First-principles data

| compound | case | theory | remark | C_Q (e²qQ/h) of ¹¹⁵In [MHz] | asymmetry parameter of the nuclear quadrupole interaction |
|---|---|---|---|---|---|
| amorphous InGaZnO4 of low density (4.75 g/cm³) | In atom (with a share of the trapped electrons; neighbours O at 2.10, 2.23, 2.31, 2.43 and 2.45 Å; nearest metal In at 2.81 Å; 2.02 Å from the defect) at an O vacancy (charge 0; the missing O was bonded to 3 In and 1 Ga; nearest metals In at 2.0 Å, Ga at 2.0 Å, In at 2.2 Å, In at 2.5 Å and Zn at 3.5 Å) | HSE06 on r²SCAN geometries | such values missed their lab check, which had only other elements; a learned potential made the glass | -345 | 0.21 |